First-principles data

With PET-MAD-S 1.6 (machine-learned potential), we obtain for CaIr₂Sn₂ in P4/nmm a formation enthalpy of -0.49 eV per atom. Calculations on Mg₂CdSe₃ in Cc with SCAN (remark: doubtful: it includes the strain energy of another functional's geometry) yield a formation enthalpy of -1.19 eV per atom. Calculations on Nb5Mo4Fe in P4/mmm with PBEsol yield a formation enthalpy of -0.10 eV per atom. Calculations on Ba₂SiTe₄ in Ama2 with PBEsol yield a formation enthalpy of -1.05 eV per atom. Calculations on Ge₃SeTe₂ in P3m1 with BEEF-vdW (remark: doubtful: it includes the strain energy of another functional's geometry) yield a formation enthalpy of -0.12 eV per atom. With r2SCAN+D3(BJ)-ATM, we obtain for Ti₂WB₂ in P4/mbm a formation enthalpy of -0.71 eV per atom. With PBEsol, we obtain for SrLaGa₂ in P2₁/m a formation enthalpy of -0.51 eV per atom. With PBEsol, we obtain for V5Mo7 in C2/m a formation enthalpy of -0.12 eV per atom.